[rev-vdW-DF2] S* on Si-terminated NbSi2(10-12), S areal density 1.0 nm⁻², minimum-energy site: maximum atomic displacement d_max in the host = 0.95 Å, deformation energy E_def of the host lattice = 0.55 eV
[r2SCAN+rVV10] Ge(100)-(2×1), with one H on each dimer atom, band of the C-H stretch of CH3 bonded to N (the lower in wavenumber of 2 such; one mode per cell) at the reacting site after the step Ge-H* + Hf(NEtMe)4 → Ge-NEtMe* + HfH(NEtMe)3, 1.3 nm² cell (remark: the product may have lower forms): harmonic normal-mode frequency = 2930 1/cm, band position with Morse anharmonic correction = 2791 1/cm, harmonic frequency with H replaced by D = 2113 1/cm
[r2SCAN + transition-state theory with a kT/h prefactor] silicon dangling bond with back bonds to two oxygen atoms and one silicon atom near the interface of SiO2 with Si0.75Ge0.25(110) strained to match the silicon lattice, 1.4 Å into the amorphous SiO2 from interface 1, total charge 0, reaction: Si-H + NH3 → Si-NH2 + H2 (remark: one path at one site in one model; an end point may not be fully relaxed; more than one step, with one saddle converged; not checked against measurements): log10 of the ZPE-corrected forward rate constant in s⁻¹ at 125 °C = 3.6, log10 of the ZPE-corrected forward rate constant in s⁻¹ at 400 °C = 7.7, log10 kr (s⁻¹, ZPE-corrected, T = 125 °C) = 1.3, log10 kr (s⁻¹, ZPE-corrected, T = 400 °C) = 6.3
[RPBE//rev-vdW-DF2] surface reaction CH3CH(CH3)OH(ads) → CH3C(CH3)OH(ads) + H(ads) on Mo(110) precovered with 2.3 ethylcyclopentadienyl groups per nm², lateral cell area: 1.75 nm² (remark: the reactant is unbound in this method, so this means little): intrinsic activation energy of the surface step, from the adsorbed reactant = 1.61 eV